First-principles data

Formula  Symmetry  Theory  Magnetic moment per atom [μB per atom]
tetragonal Ti-Mo-Pd compound Ti6MoPd  I4/mmm, tetragonal  r2SCAN meta-GGA  0.0
tetragonal AgPuAsO  P4/nmm, tetragonal  r2SCAN meta-GGA  0.0
orthorhombic Sc-Au-Al compound Sc2AuAl  Amm2, orthorhombic  r2SCAN meta-GGA  0.1
Bi4FeS7  C2/m  r2SCAN meta-GGA  0.0
orthorhombic NiSeCl  Pmmn, orthorhombic  r²SCAN+rVV10  0.0
Zr6FePd2  P-62m  r2SCAN meta-GGA  0.0
orthorhombic niobium iron carbide (Nb4FeC2)  Cmcm, orthorhombic  r2SCAN meta-GGA  0.2
rhombohedral yttrium plutonium arsenide (YPuAs2)  R-3m, rhombohedral  r2SCAN meta-GGA  0.0
triclinic gold uranium iodide (Au2UI8)  P-1, triclinic  r²SCAN+rVV10  0.0
Hg2PaBr5  I4/mmm  r²SCAN+rVV10  0.0
Sr6SnGe2  Immm  r2SCAN meta-GGA  0.2
tetragonal ordered Mn3Ge0.5Si0.5  P4/mmm, tetragonal  r2SCAN meta-GGA  0.3
K2MnCl2F4  I4/mmm  r²SCAN+U  0.3
tetragonal Hf-Ni-Zn compound Hf2Ni9Zn  P4/mmm, tetragonal  r2SCAN meta-GGA  0.1
MnCoRhZn  F-43m  r2SCAN meta-GGA  0.0
trigonal thallium lead ruthenium chloride (TlPbRuCl6)  P-31c, trigonal  r²SCAN+rVV10  0.1